Calculated properties

* In3AsSe3 (Pmm2), neutral Se vacancy (V_Se), at the Se-rich extreme: DFT-r2SCAN formation enthalpy 1.36 eV
* ZnZr6N4 (Cmcm): r2SCAN+rVV10 elongation of the Wulff polyhedron 1.08, flatness of the crystal's equilibrium form 1.044, Wulff area fraction of the main facet family 39 %, weighted surface energy of the Wulff shape 2.13 J m-2, E_form (5 nm NP) -1.319 eV per atom, equilibrium morphology sphericity 0.91
* Zr-Au-Be compound Zr2AuBe2 (P4/mbm), (111) face: DFT-r2SCAN E_surf 2.16 J m-2
* yttrium aluminum rhenium oxide Y24Al7ReO48 (P1): DFT-r2SCAN volume per atom 13.2 Å³/atom
* Nd-Ni-Ga compound NdNiGa (Pnma): DFT-r2SCAN (remark: 4f moments left out) magnetic moment 0.00 Bohr magnetons per atom
* dysprosium bismuth selenide DyBiSe3 (R3m): HSE06+D3 crystallographic density D_x 7.53 g/cm3, formation energy with respect to competing phases 64 meV per atom
* titanium tantalum nitride Ti4TaN4 (I4/m), (001) face: DFT-r2SCAN (remark: on (001), next to Ti) E_a(H2* dissociation, r2SCAN) 0.49 eV, r2SCAN activation energy for H2 dissociation from the gas phase 0.36 eV, energy of the H2 dissociation transition state with the r2SCAN functional 0.36 eV
* scandium titanium arsenide ScTiAs (P4/nmm): DFT-r2SCAN bulk modulus 114 GPa
* Ga4SnAs2Te (I-42m): r2SCAN+rVV10 volume per atom 25.9 Å³/atom
* Li2TeI6 (R-3): r2SCAN+D4 bulk modulus 13 GPa
* AuCu3-type LaSn3, nonmagnetic calculation: DFT-r2SCAN crystallographic density D_x 7.43 g/cm3, cohesive energy 3.99 eV per atom, total density of states (TDOS) at E_F 0.705 per eV per atom
* Cs2TeO4 (Pnma): DFT-r2SCAN crystallographic density D_x 4.54 g/cm3, formation energy with respect to competing phases -114 meV per atom, cohesive energy 3.67 eV per atom
* calcium cadmium phosphide Ca2CdP2 (Cmc2_1), face: (1 3 0), atoms: as cut: a search for surface states (r2SCAN) computed total extent of surface states into the band gap 0.56 eV, computed extent of occupied surface states into the band gap 0.00 eV, computed extension of empty surface states into the gap from the conduction band edge 0.56 eV
* niobium gallium carbide Nb4Ga2C (Fd-3m), (211) face: DFT-r2SCAN E_surf 2.30 J m-2
* barium calcium ruthenium oxide BaCa2RuO5 (Immm): DFT-r2SCAN bulk modulus 132 GPa
* scandium tantalum nitride Sc3TaN4 (P6_3/mmc), (10-12) face: r2SCAN+rVV10 E_surf 2.66 J m-2